Mo₃Se₅S, two-dimensional crystal, -0.75% equibiaxial in-plane strain / DFT-PBEsol / calculated E_g^dir 1.572 eV
rhombohedral Li₂TaNbO₆ in R-3, +2.4% [1-100] uniaxial strain / DFT-PBEsol / calculated E_g^dir 2.842 eV
hexagonal GaBN₂ in P-62m, at 2 GPa / HSE06@PBE / calculated E_g^dir 3.433 eV
monoclinic Ta₃NbO₁₀ in Pm, (010) in-plane biaxial strain of -2.4% / HSE06@PBE / calculated E_g^dir 4.086 eV
tetragonal Al₅P₄As in I-4 / HSE06@PBE / calculated E_g^dir 2.681 eV
InGa2Al3P6 in P31m / HSE06@PBE / calculated E_g^dir 2.427 eV
rhombohedral SnSi₃ in R-3m / BLYP (remark: doubtful: the gap is so narrow that the bands may be crossed or inverted) / calculated E_g^dir 0.027 eV
cubic BaCaMgTeO₆ in F-43m / HSE06@PBE / calculated E_g^dir 4.161 eV